Computed values

formula; space group; case; method; remark; result
α-cristobalite SiO2(101) with 4.9 single Si-OH groups per nm²; -; reaction O-H* + AlMe2(OiPr) → O-AlMe(OiPr)* + CH4 (first ligand exchange), 1.63 nm² slab cell; HSE06-D3(BJ)//r²SCAN+rVV10; not checked against measurements; "adsorption energy before reaction (negative if bound) -1.63 eV; energy of reaction between isolated reactants and isolated products -3.13 eV; E(adsorbed products) − E(separated reactants), before desorption -3.31 eV; desorption energy of the volatile product 0.18 eV"
tungsten cobalt boride W2CoB2; No. 71; single-crystalline, (100) top surface, in-plane current with I ⟂ [010], specularity parameter p = 0 at all surfaces; r²SCAN + a Boltzmann size-effect model; "not checked against measurements; its bulk resistivity comes from a calculation that missed its lab check"; "ρ_film (5 nm, 295 K) 40.1 μΩ cm; ρ_film (10 nm, 295 K) 32.3 μΩ cm; ρ_film (20 nm, 295 K) 28.3 μΩ cm"
Cu2O(111) at zero adsorbate coverage; -; reaction Cu* + CH3COOH(g) → Cu(CH3COO)* + H* (on O) at a top Cu atom (originally bonded to 1 O), lateral cell area of 1.24 nm²; rev-vdW-DF2//r²SCAN+rVV10; "not checked against measurements; a state may be metastable; another spin state is close in energy; its electronic state is in doubt"; ΔE of ligand uptake -1.18 eV
SiH4(a) → SiH3(a) + H(a) on the Mo(110) surface with a preadsorbed bromine density of 3.6 atoms/nm²; -; simulation cell of 1.12 nm² in the surface plane; r²SCAN+rVV10//rev-vdW-DF2; the same calculation in rev-vdW-DF2 missed its lab check on clean surfaces' barriers; E_TS relative to the gas-phase reactant -2.47 eV